- tetragonal Pd$_9$Cu$_2$Zn intermetallic (P4/mmm, #123), neutral palladium vacancy (site 1 of 4), periodic cell with 48 atoms: r2SCAN+rVV10 DOS within ~0.4 eV of E$_F$ 0.844 states/eV per atom
- orthorhombic MnGa$_6$ intermetallic (Cmcm, #63), zinc on the gallium site (site 2 of 3), 1 in every 24 substituted: DFT (PBEsol) DOS within ~0.4 eV of E$_F$ 0.336 states/eV per atom
- cubic radium thallium tantalum oxide Ra$_2$TlTaO$_6$ (Fm$\bar{3}$m, #225), zinc on the thallium site, 1 in every 4 substituted: PBEsol+U (remark: doubtful: the moment doesn't fit the electron count, so bands are partly filled on this k-mesh) total magnetic moment per cell 0.828 μ_B, maximum atom-resolved spin moment 0.054 μ_B
- monoclinic ordered PbS$_{0.25}$Te$_{0.625}$Se$_{0.125}$ (P2/m, #10): DFT (PBEsol) volume per atom 30.5 Å³/atom
- Ni8CuAu2 (C2/m): optPBE-vdW (remark: doubtful: it includes the strain energy of another functional's geometry) E$_{mix}$ (ref. Ni$_8$Cu$_3$ and Ni$_8$Au$_3$, both C2/m) -5.383 meV per atom
- orthorhombic calcium tin fluoride Ca$_3$SnF$_2$ (Cmcm, #63), neutral tin vacancy, supercell size: 24 atoms, reference: pure elements: DFT-LDA (remark: doubtful: it includes the strain energy of another functional's geometry) E$_f$ 3.75 eV
- monoclinic BaFe$_2$Ga$_5$ intermetallic (C2/m, #12): r2SCAN meta-GGA magnetization M 0.50 μB per atom
- (100)-oriented monoclinic MnBa$_2$B$_2$O$_6$ surface (C2/m, #12), 12.5 Å thick film: r2SCAN+rVV10 (remark: not the ground state; doubtful: it includes the strain energy of another functional's geometry) surface energy per unit area 0.96 J/m2
- Ti$_4$Mo$_3$ intermetallic, (10$\bar{1}$1)-oriented film, film thickness ~11 Å, {433}-oriented with respect to the parent cubic axes, Hf in place of the outermost Ti: DFT (PBEsol) WF 3.17 eV
- cubic ScIrCoIn intermetallic (F$\bar{4}$3m, #216), (110) slab, 4.4 Å thick film: r2SCAN+SOC maximum atom-resolved spin moment 1.681 μ_B, maximum magnitude of the site-projected orbital moment 0.076 μ_B
- rhombohedral rubidium potassium copper arsenide Rb$_2$KCu$_3$As$_2$ (R$\bar{3}$m, #166), neutral copper vacancy, periodic cell with 32 atoms: r2SCAN meta-GGA total magnetic moment per cell 1 μ_B, maximum atom-resolved spin moment 0.134 μ_B
- monoclinic AuNaS$_2$O$_8$ (P2$_1$/c, #14), neutral sulfur interstitial, supercell size: 48 atoms, reference: pure elements: MACE-MPA-0 (machine-learned potential) E$_f$ 1.50 eV
- orthorhombic ordered Ti$_2$MnRh$_2$AuAl$_{0.5}$Ga$_{1.5}$ (Fmm2, #42): r2SCAN meta-GGA enthalpy of formation -0.62 eV per atom
- orthorhombic silver bismuth tin sulfide AgBiSnS$_4$ (Imma, #74), antimony on the tin site, 1 in every 4 substituted: DFT (PBEsol) substitution energy E$_{sub}$ 0.85 eV
- (001)-oriented monoclinic IrSbAs surface (P2$_1$/c, #14), 14.7 Å thick film: HSE06 hybrid DFT WF 4.74 eV
- tetragonal Ca$_2$Cu$_3$ZnGa$_4$ intermetallic (P$\bar{4}$m2, #115), neutral antisite calcium on the gallium sublattice (site 2 of 3), supercell size: 30 atoms, reference: pure elements: MACE-MPA-0 (machine-learned potential) E$_f$ 1.07 eV
- RhPt3 (I4/mmm), (100) surface, 9.7 Å film: r2SCAN meta-GGA WF 5.57 eV
- tetragonal ordered Mn$_2$FeGe$_{0.5}$Si$_{0.5}$ (P$\bar{4}$m2, #115): DFT (PBEsol) (remark: doubtful) magnetization M 0.51 μB per atom
- orthorhombic calcium lanthanum silver silicide CaLaAgSi$_3$ (Fmmm, #69), germanium on the silicon site (site 1 of 2), 1 in every 12 substituted: BEEF-vdW DOS within ~0.4 eV of E$_F$ 0.390 states/eV per atom
- CsBH$_4$ (cesium tetrahydridoborate), (001)-oriented film, ~14 Å thick, indexed on the ordered crystal's axes, outermost H replaced by F: HSE06 hybrid DFT ionisation energy 7.37 eV
- (11$\bar{2}$0)-oriented rhombohedral hafnium tantalum vanadium carbide HfTaVC$_2$ surface (R3m, #160), 4.7 Å thick film: r2SCAN meta-GGA ⟨d$_{NN}$⟩ 2.037 Å, z$_{max}$ − z$_{min}$ of the slab's atomic positions 3.181 Å, min. internuclear distance 1.947 Å
- monoclinic NbPd$_5$ intermetallic (C2/m, #12), platinum on the palladium site (site 2 of 3), Pt doping level: 3.33%: r2SCAN+SOC DOS within ~0.4 eV of E$_F$ 0.740 states/eV per atom
- Nb3Pd2 (I4/mmm), (101) surface, 11.0 Å film: r2SCAN meta-GGA WF 4.24 eV
- CaMnC2O6 (R-3), Fe substituting for Mn, 1 in 4: PBEsol+DMFT largest persistent d-electron local moment in the paramagnet 4.851 μ_B, largest instantaneous d-shell magnetic moment 4.867 μ_B